First-principles data

* gas-phase reaction Si(CH3)2(N(CH3)2)2 + SiCl(OSiH3)3 → SiCl(CH3)2(N(CH3)2) + Si(OSiH3)3(N(CH3)2), second reactant: a molecular model of a chloride; surface modeled: silica: PW6B95-D3(BJ)//ωB97X-D3(BJ) (remark: not checked against measurements) reaction enthalpy at 298 K -27.1 kJ/mol
* amorphous phase of In-Ga-Zn-O with 3:2:1 cation stoichiometry, In atom (bonded to 6 O; 3.74 Å from the defect) at an O vacancy (charge +2; the missing O was bonded to 2 In and 2 Ga; nearest metals In at 2.2 Å, Ga at 2.2 Å, Ga at 2.3 Å, In at 2.4 Å and In at 3.0 Å): r2SCAN (remark: such values missed their lab check, which had only other elements; a learned potential made the glass; includes a lasting rearrangement of the glass) quadrupole coupling C_Q of ¹¹⁵In 300 MHz, field-gradient asymmetry η 0.78
* the gas-phase dissociation AlCl2(OH) → AlCl(OH) + Cl: PBE0-D3(BJ)//ωB97X-D3(BJ) (remark: not checked against measurements) bond dissociation energy at 0 K 4.88 eV
* a-Al₂O₃ (7.2 OH/nm²), reaction Mo(CO)6 → Mo(CO)5* + CO at a full inhibitor layer of benzenethiol (bound by PhSH + OH* → C6H5S* + H2O; 2.7 per nm²), surface cell area 1.11 nm²: r2SCAN+rVV10 (remark: not checked against measurements; an unconfirmed saddle; one patch of a glass that a learned potential made; the slab has a lower form) transition-state energy (relative to the separated reactants) 1.70 eV, activation barrier (from the adsorbed state) 2.57 eV
* surface reaction Al(Me-amd)Cl(ads) → Al(Me-amd)(ads) + Cl(ads) on RhAl(110) with mixed Al/Rh termination, Me-amd: N,N'-dimethylacetamidinate: RPBE//rev-vdW-DF2 activation barrier from the adsorbed reactant 0.08 eV
* reaction in water with reactants H₃PO₄ and Si(OH)(OSiH₃)(NHSiH₃)₂ and products Si(OH)(NHSiH₃)₂(OP(O)(OH)₂) and SiH₃(OH), un-ionized molecules at 1 M in pure water, without explicit solvation: PBE0-D3(BJ)/SMD//B3LYP-D4 (remark: checked against only a few measurements) Gibbs energy of reaction at 25 °C 3.9 kJ/mol
* gaseous CuCl, name: copper monochloride: ωB97M-V//ωB97X-D3(BJ) change in the cation's energy on relaxing from the neutral's geometry 0.01 eV, change in the anion's energy on relaxing from the neutral's geometry -0.05 eV
* the gas-phase dissociative ionization e⁻ + RuH2(PF3)4 → RuH2(PF3)3 + PF3⁺ + 2 e⁻: B2GP-PLYP-D3(BJ)//ωB97X-D3(BJ) (remark: not checked against measurements) thermochemical threshold energy at 0 K 13.32 eV
* the gas-phase dissociative electron attachment e⁻ + MoO2FCl → MoO2Cl⁻ + F: r2SCAN-D4//ωB97X-D3(BJ) (remark: not checked against measurements; a ground state's spin is unsure) thermochemical threshold energy at 0 K 3.41 eV
* RuCl₂(CO) adsorbed on CsCl-type RuSi(110) with Ru/Si termination: optB88-vdW//rev-vdW-DF2 (remark: the same calculation in rev-vdW-DF2 missed its lab check) formation energy (against Ru(s), CH4(g), H2O(g), HCl(g) and H2(g)) -0.09 eV
* a-SiO₂ (4.1 OH/nm²), reaction MoF6 → MoF5* + F* at a full inhibitor layer of acetic acid (bound by AcOH + OH* → C2H3O2* + H2O; 3.4 per nm²), supercell area 1.45 nm², p_gas = 10 Pa: transition-state theory on optB88-vdW//r2SCAN+rVV10 (remark: not checked against measurements; an unconfirmed saddle; one patch of a glass that a learned potential made; the slab has a lower form; with estimated vibrations) log10 of the rate constant of the reaction from the adsorbed state in s⁻¹ (400 °C) 2.0
* Si-I, interstitial oxygen complexed with substitutional aluminum, charge -1, atom: Al with 1 O at 1.69 Å and 3 Si at 2.40 Å, part of the defect: PBEsol ΔSCF on r2SCAN geometries (remark: such values missed their lab check, which had only other elements; one k-point can split like atoms by about 0.3 eV) core-level Al 2p binding-energy shift (relative to Al on Si's site at charge -1) 0.08 eV
* C16 Al₂Cu, copper-site vacancy: PBEsol (remark: not checked against measurements) change in formation energy at a hydrostatic volume change of -1.5% -62 meV, change in formation energy at a hydrostatic volume change of +1.5% 55 meV, change in formation energy at -2% biaxial strain in the (001) plane -144 meV, change in formation energy at +2% biaxial strain in the (001) plane 67 meV, change in formation energy at -1% strain under uniaxial stress along [100] -20 meV, change in formation energy at +1% strain under uniaxial stress along [100] 13 meV
* Lu-doped rutile TiO₂ with 1 Lu replacing Ti and 1 interstitial H per 8 formula units, most stable configuration found, cell and ions fully relaxed, P1 symmetry, ideal rutile axes (a ≤ b): PBEsol (remark: not checked against measurements; undoped rutile TiO2 comes out much too soft; includes local shifts around the defects) mean polar displacement of Ti along a 0.075 Å, mean polar displacement of Ti along b 0.036 Å, mean polar displacement of Ti along c 0.011 Å, ionic polarization from formal charges 14.8 μC/cm²
* vacancy-compensated Eu-doped Pca2₁ Hf₀.₅Zr₀.₅O₂, Eu on 18.8% of cation sites and vacancies on 4.69% of O sites, fully relaxed (zero stress), one Hf₁₃Zr₁₃Eu₆O₆₁ SQS realization, single ferroelectric domain, Voigt axes 1 ∥ long lattice vector and 3 ∥ P counted from fluorite: HSE06 (remark: not checked against measurements; the polar phase is strongly distorted; a more distorted form of the stress-free polar phase is lower) piezoelectric constant d33 -0.9 pm/V, piezoelectric constant d31 0.3 pm/V, piezoelectric constant d32 -1.1 pm/V, piezoelectric constant d15 -0.4 pm/V, piezoelectric constant d24 9.2 pm/V, piezoelectric constant d33,f of a clamped film (along c) -1.18 pm/V
* gadolinium-doped Al₀.₆₇Sc₀.₃₃N, rocksalt phase, doping level 16.7% of cation sites, 0 GPa, Al₂₄Sc₁₆Gd₈N₄₈ quasirandom supercell, single configuration: PBEsol (remark: the same calculation in r2SCAN+rVV10 missed its lab check) energy relative to the wurtzite phase 74.6 meV per formula unit